DFT results

compound & case & method & d(Hf–C) of the breaking bond [Å] & order of the breaking hafnium-carbon bond from Mayer analysis & d(Si–N) of the breaking bond [Å] & order of the breaking silicon-nitrogen bond from Mayer analysis & r_Hf–N (forming bond) [Å] & forming-bond Hf-N Mayer BO \\
\hline
transition state of the gas-phase reaction Hf(MeCp)2(CH3)2 + cyclo[NHSiH2NHSiH2] → Hf(NHSiH2NHSiH2CH3)(MeCp)2(CH3) & singlet path; second reactant: a molecular model of a silazane ring of two Si; surface modeled: silicon nitride & ωB97X-D3(BJ) & 2.56 & 0.67 & 1.81 & 0.83 & 2.35 & 0.43 \\